Simulation summary

Q: What does r²SCAN+rVV10 shifted to the HSE06 gap give for LiNaGeBr4 (Imma, orthorhombic)?
A: The refractive index at 589 nm for light polarized along a is 2.08, the refractive index nb at 589 nm is 2.13 and the refractive index for 589 nm light polarised parallel to the c-axis is 2.12.

Task: estimate the r2SCAN result for LaIr2P (P6222).
Answer: volume per atom 18.8 Å³/atom

Q: What does r²SCAN+rVV10 shifted to the HSE06 gap give for C17H16O (P21, monoclinic)?
A: The long-wavelength index of refraction is 1.82, the high-frequency dielectric constant ε∞ is 3.30, the RI at 589 nm is 1.87, the Δn(λ → ∞) is 0.259, the birefringence value (Δn) at λ = 589 nm is 0.316 and the constringence is 19.

Q: What does r2SCAN give for Ga3Ru6Mn6Ge (R-3m, rhombohedral)?
A: The shortest Ru–Ga bond length is 2.56 Å, the Mn–Mn nearest-neighbor distance is 2.57 Å, the shortest Mn–Ru bond length is 2.57 Å, the shortest Ru–Ge bond length is 2.59 Å and the shortest Mn–Ga bond length is 2.60 Å.

Q: What does r²SCAN+rVV10 give for Ra3AsBr3 (Pm-3m, cubic)?
A: The shortest Ra–As bond length is 3.39 Å and the shortest Ra–Br bond length is 3.39 Å.

Q: What does r2SCAN give for ordered IrGa0.75Al0.25 (P4/mmm, tetragonal)?
A: The interband ε2 at 0.5 eV is 32, the interband ε2 at 0.75 eV is 28, the interband ε2 at 1 eV is 30, the interband ε2 at 1.25 eV is 25, the interband ε2 at 1.5 eV is 21 and the interband ε2 at 2 eV is 16.

Q: What does r2SCAN give for YVRh2Bi2 (Pmn21)?
A: The E_above_hull is 87 meV/atom, the cohesive energy is 4.56 eV atom⁻¹, the D_calc is 9.73 g/cm³ and the formation energy per atom including spin-orbit coupling is -0.480 eV atom⁻¹.

Task: estimate the r2SCAN result for AlB12C2 (Cm, monoclinic).
Answer: ratio of bulk modulus to shear modulus 1.10, P-wave velocity VP 14.0 km s⁻¹, transverse acoustic velocity 8.96 km s⁻¹, average sound speed v_avg 9.84 km s⁻¹, θD 1487 K and κ_min 4.6 W m-1 K-1

Task: estimate the r²SCAN+U result for V2O5H (C2/m, monoclinic).
Answer: μ0M 0.12 T

Task: estimate the r²SCAN with spin–orbit coupling result for Ba2GeAsN (P21/m, monoclinic).
Answer: Eg (r2SCAN+SOC) 0.21 eV

Q: What does r2SCAN give for Al2AgY5 (I4/mcm, tetragonal)?
A: The worst-axis resistivity scaling figure of merit ρ0 × λ is 46.4 ×10⁻¹⁶ Ω m².

Task: estimate the r2SCAN result for Al6WGe (Pm-3, cubic).
Answer: Vzz(W) 0.00 ×10²¹ V/m², Vzz(Al) 4.07 ×10²¹ V/m², asymmetry parameter of the electric field gradient at Al 0.18, absolute value of the nuclear quadrupole coupling constant of aluminum 14.4 MHz, maximum aluminum nuclear quadrupole resonance (NQR) frequency 4.30 MHz and Vzz(Ge) 0.00 ×10²¹ V/m²